DFT results

At the r²SCAN+rVV10 level, Bi1 Co2 Hf1 in No. 51 shows an E_form of -0.16 eV/atom.

According to DFT (r2SCAN), the Ag1 Au1 Cs2 (110) surface in No. 225 has an ionization potential (IP) of 3.01 eV.